DFT results

Q: What does scalar-relativistic r2SCAN give for an isolated pair of neutral Ni and Mo atoms (lowest electronic state found, positive if the Mo end is positive)?
A: The dipole moment (0.25 Å apart) is -0.86 D, the dipole moment (0.3 Å apart) is -1.03 D, the dipole moment (0.35 Å apart) is 0.19 D, the dipole moment (0.4 Å apart) is 0.46 D, the dipole moment (0.45 Å apart) is 3.47 D and the dipole moment (0.5 Å apart) is 2.78 D.

Q: What does ωB97M-V without VV10//ωB97X-D3(BJ) give for gaseous SiMe2Ph (name: dimethyl(phenyl)silicon)?
A: The dipole moment is 0.64 D.

Task: estimate the PBE0-D3(BJ) result for gaseous Si(CH3)3(N(CH3)2).
Answer: dipole moment 0.19 D, HOMO energy -6.03 eV, computed HOMO-LUMO gap 5.78 eV, zero-point energy 507.0 kJ/mol and standard entropy at 298 K 431 J/(mol K)

Task: estimate the PBE0-D3(BJ) result for gaseous Fe(CO)4(py) (py: pyridine).
Answer: dipole moment 6.61 D, HOMO energy -6.17 eV, computed HOMO-LUMO gap 4.15 eV, zero-point energy 331.3 kJ/mol, standard entropy at 298 K 506 J/(mol K) and harmonic wavenumber of the strongest infrared band 2055 cm-1

Task: estimate the ωB97M-V without VV10//ωB97X-D3(BJ) result for gaseous (SiH2O)3 (name: cyclotrisiloxane).
Answer: dipole moment 0.01 D and mean static electronic polarizability 11.3 Å³

Task: estimate the scalar-relativistic r2SCAN result for an isolated Y⁰–Bi⁰ atom pair (positive sign corresponds to δ+ on Bi, lowest electronic state obtained).
Answer: dipole moment (0.35 Å apart) -4.93 D, dipole moment (0.4 Å apart) -2.50 D, dipole moment (0.45 Å apart) -1.49 D, dipole moment (0.5 Å apart) -3.35 D, dipole moment (0.6 Å apart) -4.95 D and dipole moment (0.7 Å apart) -4.60 D

Q: What does ωB97M-V without VV10//ωB97X-D3(BJ) give for gaseous EtSH (name: ethanethiol)?
A: The dipole moment is 1.61 D.

Q: What does PBE0-D3(BJ) give for gaseous NbF4(NHtBu)?
A: The dipole moment is 3.69 D, the HOMO energy is -8.18 eV, the computed HOMO-LUMO gap is 5.29 eV, the zero-point energy is 386.2 kJ/mol, the standard entropy at 298 K is 473 J/(mol K) and the harmonic wavenumber of the strongest infrared band is 674 cm-1.